Within LDA, hexagonal ZrCo6Si2Ge4 [P-6m2, no. 187] (remark: doubtful: the average over energy may be far from the value at the Fermi level itself, and can even change the other way) is found to have a D(E) averaged from about 0.4 eV below to about 0.4 eV above EF of 0.648 states/eV per atom. Within PBEsol, A15 Nb3Ga is found to have a D(E) averaged from about 0.4 eV below to about 0.4 eV above EF of 1.255 states/eV per atom. Within LDA, a neutral vacant carbon site in rhombohedral Zr4CN3 [R-3m, no. 166] (32-atom cell) is found to have a D(E) averaged from about 0.4 eV below to about 0.4 eV above EF of 0.306 states/eV per atom. Within PBE, a sheet of YCI is found to have a D(E) averaged from about 0.4 eV below to about 0.4 eV above EF of 0.237 states/eV per atom.